First-principles data

Q: What does r2SCAN+rVV10 give for the etch step (*O)3SiF + HBr(g) → (*O)2SiBrF + *OH (HBr breaking the Si-O back bond) on α-cristobalite SiO2(101) with 4.9 single silanols per nm² (1.63 nm² cell) (remark: so low a frequency is only rough)?
A: The lower bound on the imaginary frequency of the transition state is 44 1/cm.

Task: estimate the r2SCAN+rVV10 result for the etch step (*O)(*Si)(*SiCl)SiCl + Cl2(g) → (*O)(*Si)SiCl2 + *SiCl2 (Cl2 breaking the Si-Si dimer bond; O inserted in one of its back bonds) on Si(100)-(2×1), with one Cl on each dimer atom (1.18 nm² cell) (remark: so low a frequency is only rough).
Answer: lower bound on the imaginary frequency of the transition state 90 1/cm